Calculated properties

With transition-state theory on r²SCAN+rVV10, we obtain for the reaction Et2S → C2H5S* + C2H5* (Et2S = diethyl sulfide) on bare TiN(100) (1.16 nm² cell, gas at 10 Pa) (remark: this method missed its lab check on sticking probabilities) an Arrhenius activation energy of the reaction from the adsorbed state at 250 °C of 1.01 eV, a log10(ν / s⁻¹) of the reaction out of the adsorbed state at 250 °C of 14.3, a log10[k(250 °C)/s⁻¹] for the adsorbed precursor state reacting of 4.5, a log10 of the reverse rate constant in s⁻¹ at 250 °C of -2.1 and a log10(r_fwd / s⁻¹) per site at 250 °C, reverse reaction neglected of 1.5.
With scalar-relativistic r²SCAN, we obtain for a single gas-phase pair of neutral Ag and La atoms (head-on impact, CM-frame energies, lowest electronic state obtained) (remark: not checked against measurements; r2SCAN's free La atom has a configuration that isn't the lowest in CCSD(T)) a distance of closest approach r0 at E = 1 eV of 2.099 Å, a distance of closest approach r0 at E = 3 eV of 1.964 Å, a distance of closest approach r0 at E = 10 eV of 1.735 Å, a distance of closest approach r0 at E = 30 eV of 1.490 Å and a distance of closest approach r0 at E = 100 eV of 1.215 Å.